DFT results

Formula, Symmetry, Case, Method, Remark, Heat of formation [eV per atom]
Mn₆Bi₃SeS₂, C2/m, -, SevenNet-l3i5 (machine-learned potential), -, -0.05
CaTiPt2Sn, I-4m2, -, PET-MAD-S 1.6 (machine-learned potential), -, -0.89
PtAg₈, I4/mmm, -, MACE-MPA-0 (machine-learned potential), -, 0.00
AgCu₇, P4/mmm, -, r2SCAN+rVV10, -, 0.05
La₃CaAu, Pm3̄m, -, vdW-DF-cx, -, 0.04
ScGaCu₂O₄, P6̄m2, 2 + 2 superlattice, DFT (r2SCAN), -, -2.05
MgPd2Ga, P4/mmm, -, r2SCAN+rVV10, doubtful: it includes the strain energy of another functional's geometry, -0.69
Ti₂Ir₃Al, P4/mmm, -, RPA@PBEsol, doubtful: it includes the strain energy of another functional's geometry, -0.93
Nb2PtAu, Cmmm, -, MACE-MPA-0 (machine-learned potential), -, -0.36
MgRuGe₂O₆, C2/m, -, DFT (PBEsol), -, -1.45
Ta₃WV₄Ge₄, I4mm, -, DFT (r2SCAN), -, -0.31
ZrGaZn2, I4/mmm, -, hybrid DFT (HSE06), -, -0.23
Sc₂HfNbO, P4/mmm, -, hybrid DFT (HSE06), doubtful: it includes the strain energy of another functional's geometry, -1.11
SrBaNI, P-3m1, -, DFT (PBEsol), -, -1.22
HfMoSi, Fmmm, -, DFT-LDA, doubtful: it includes the strain energy of another functional's geometry, -0.53
TiRu₂PtAl₂, Cmmm, -, optB86b-vdW, doubtful: it includes the strain energy of another functional's geometry, -0.86